Within BEEF-vdW on rev-vdW-DF2 geometries, an ordered monolayer of the carboxylic acid C8H8O2 (R-COOH → RCOO* + ½ H2, R = benzyl) on bare Al(111) (3.63 molecules per nm², 1 per cell) (remark: not checked against measurements) is found to have a bare-substrate work function of 4.29 eV.